DFT results

- 4H-silicon carbide in P6_3mc, gallium incorporated on the silicon sublattice paired with sulfur incorporated on the carbon sublattice, 4H polytype, charge 0, spin 1/2, on the hexagonal site of C and the hexagonal site of Si, about C1 symmetry, nucleus: C with 4 Si at 1.87 to 1.90 Å, 4.52 Å from the atom with the most spin: r²SCAN on HSE06 geometries (remark: may not be the lowest state of this charge; the cell is far too small for this state; sensitive to the k-mesh) net spin on the atom (in its Voronoi cell) 0.011 electrons
- monoclinic hafnium oxide in P2_1/c, zirconium incorporated on the hafnium sublattice paired with an oxygen monovacancy, charge -1, spin 1/2, on the O site with 4 Hf at a mean 2.20 Å, about C1 symmetry, nucleus: Zr with 6 O at 2.12 to 2.28 Å, part of the defect and with the most spin: HSE06 hybrid DFT net spin on the atom (in its Voronoi cell) 0.415 electrons, net s spin on the atom (in its PAW sphere) 0.028 electrons, net p spin on the atom (in its PAW sphere) 0.001 electrons, net d spin on the atom (in its PAW sphere) 0.262 electrons, net f spin on the atom (in its PAW sphere) 0.001 electrons